Calculated properties

Task: estimate the HSE06 hybrid DFT result for Na₄Zn₂TiSnS₂Se₆ in #8.
Answer: energy of mixing from Na2ZnSnSSe3 and Na2ZnTiSSe3 in the Cm structure 0.551 meV/atom